First-principles data

revPBE predicts that Mg₂CdZnO₄ [P3m1] (P3m1 ordered phase, 30% dissimilar pairs) (remark: doubtful: it includes the strain energy of another functional's geometry) has an E_rel (reference: P3m1 ordering, 40% unlike pairs) of 3.742 meV/atom.

r2SCAN+D3(BJ) gives Janus SnSSe [P3m1] (P3m1 ordered phase, 50% dissimilar pairs) an E_rel (reference: P3m1 ordering, 40% unlike pairs) of 0.832 meV/atom.